{"compound": "C₈O₄Te₂", "space_group": "Pnnm, no. 58", "system": "under biaxial strain of +2% in the (001) plane", "method": "PBEsol+D3(BJ)", "theoretical direct band gap [eV]": 1.030}
{"compound": "TiPd3", "space_group": "Pmmn", "system": "-1.5% biaxial strain in the (001) plane", "method": "SOGGA", "remark": "doubtful: the average over energy may be far from the value at the Fermi level itself, and can even change the other way", "near-Fermi-level density of states (DOS, window half-width ≈ 0.2 eV) [states/eV per atom]": 0.466}
{"compound": "Pd₂AlPb₃", "space_group": "Fmm2, no. 42", "system": "same cell size and shape as Pd₂InPb₃", "method": "DFT (PBEsol)", "theoretical band gap [eV]": 0.00}
{"compound": "Pd6CuAl2", "space_group": "Fmmm", "method": "DFT (PBEsol)", "formation energy [eV/atom]": -0.61}
{"compound": "FePd₂Se₂", "space_group": "Ibam, no. 72", "method": "PBEsol+DMFT", "max. long-lived d moment (PM state) [μ_B]": 0.598, "maximum equal-time d-shell moment [μ_B]": 1.890, "QP mass enhancement": 1.642}
{"compound": "TiNb₆Al", "space_group": "Amm2, no. 38", "method": "MACE-MPA-0 (machine-learned potential)", "mean atomic volume [Å3/atom]": 17.8}
{"compound": "Ca2Ga2O5", "space_group": "Ima2", "system": "+2.4% uniaxial strain along [010]", "method": "WC", "theoretical band gap [eV]": 2.13}
{"compound": "NaDySSe", "space_group": "R3m, no. 160", "method": "DFT (PBEsol)", "near-Fermi-level density of states (DOS, window half-width ≈ 0.2 eV) [states/eV per atom]": 1.478, "avg. Fermi velocity v_F [10⁵ m/s]": 0.463, "spin polarization ratio near the Fermi energy [%]": -99.79, "largest atomic spin magnetic moment [μ_B]": 4.746}